Simulation summary

- Pt3In [I4/mmm, #139], +0.8% strain applied along the [110] axis: HSE06 hybrid DFT calculated band gap 0.00 eV [measured: unstrained Pt3In (Cu3Au type, Pm-3m): band gap = 0 eV (a metal, no gap)]
- manganese aluminum [P4/mmm, #123], ε = +3% along [110], all other strain components zero: r2SCAN meta-GGA density of states within about 0.2 eV of the Fermi level 0.538 states/eV per atom, mean Fermi velocity 5.026 10⁵ m/s, spin polarisation near the Fermi level -46.79 %, largest spin moment on one atom 2.791 μB, energy relative to the unstrained cell 7.505 meV/atom, uniaxial stress, positive in tension 6.065 GPa [measured: unstrained MnAl (τ, P4/mmm): ordered moment = 1.94 μB (for Mn)]
- La2Zn5Sn3 [P-4m2, #115]: PET-OMat-S (machine-learned potential) volume 23.4 Å³ per atom
- MgCd2ZnTe4 [Pmm2, #25]: AM05 mean electron mass 0.10 electron masses